Simulation summary

- zinc blende SiC, tungsten incorporated on the carbon sublattice, charge state +2, off-center W, free-carrier scattering neglected, defect concentration 1×10²⁰ cm⁻³: PBEsol (partly with r2SCAN force constants) + T-matrix and Boltzmann transport (remark: the same calculation in r2SCAN missed its lab check on dopants that give free carriers; may not be converged in the phonon mesh; from a small supercell, whose images affect the defect strongly) LTC at 300 K with the defect modelled solely by its mass difference ΔM 156 W/m-K
- alpha-Al2O3, fluorine incorporated on the oxygen sublattice, q = +1, defect density 1×10²⁰ cm⁻³, without phonon-carrier scattering, orientational average: PBEsol (partly with r2SCAN force constants) + T-matrix and Boltzmann transport (remark: the same calculation in r2SCAN missed its lab check on dopants that give free carriers; the defect's scattering is probably a little low) LTC at 300 K with the defect modelled solely by changes in interatomic force constants 34.3 W/m-K